Computed values

compound	case	theory	remark	result
vacuum-separated Hf0.5Zr0.5O2 (010) slab containing 6 cation planes and constructed from the non-centrosymmetric orthorhombic structure (space group Pca2_1)	c-axis polarization, plane-by-plane Hf/Zr alternation, top and bottom each with 1 × (2 F in place of one O) per 27 Å² cell	LDA on r2SCAN+rVV10 geometries	not checked against measurements	E_surf (mean of both faces, relative to the crystal and free HF and H2O at 0 K) 0.4 J m⁻²; energy measured from bulk monoclinic (P21/c) and reservoirs of free HF and H2O at 0 K 167.0 meV per cation; energy of the parent bulk crystal relative to the bulk monoclinic (P21/c) phase 43.3 meV per cation; oxygen-to-fluorine substitution energy of the bare film per O replaced by 2 F (reactant HF, byproduct H2O, negative if favorable) -2.614 eV; magnitude of the vacuum-level step across the film 0.01 eV
freestanding (100)-oriented monoclinic ZrO2 (P21/c) thin film with a thickness of 6 cation layers	HF adsorbed on both faces, 1 per 28 Å² on each	one-shot HSE06 on r2SCAN+rVV10 orbitals and geometries	not checked against measurements	E_surf (mean of both faces, relative to the crystal and free HF at 0 K) 0.4 J m⁻²; energy with respect to the bulk monoclinic (P21/c) phase and isolated HF at 0 K 117.5 meV per cation; average adsorption energy E_ads per HF molecule, referenced to the clean slab (negative if favourable) -2.106 eV